DFT results

Zr2N2O (I4/mmm) | r2SCAN (remark: doubtful) | electron effective mass: 0.37 m_e
KRhO2 (P63/mmc) | WC | electron effective mass: 1.22 m_e
AsSeI (P3m1) | LDA (remark: doubtful) | electron effective mass: 0.22 m_e
MgHgZn2Te4 (R3m) | optB88-vdW | electron effective mass: 0.05 m_e
Rb2AgSb (Cmcm) | PBEsol | electron effective mass: 0.44 m_e
InGaAt6 (C2) | r²SCAN+D3(BJ) (remark: doubtful) | electron effective mass: 0.79 m_e
KFeF6 (R-3m) | r²SCAN+rVV10 (remark: doubtful) | electron effective mass: 5.25 m_e
KLi2Sb (R3m) | PBEsol | electron effective mass: 0.18 m_e
GaIBr (C2/m) | rVV10 | electron effective mass: 0.28 m_e
Cd2PAt (I-42d) | r2SCAN | electron effective mass: 0.10 m_e
CsC2N2Br (R-3m) | WC (remark: doubtful) | electron effective mass: 1.33 m_e
Ba2GaSbO6 (Fm-3m) | LDA | electron effective mass: 0.13 m_e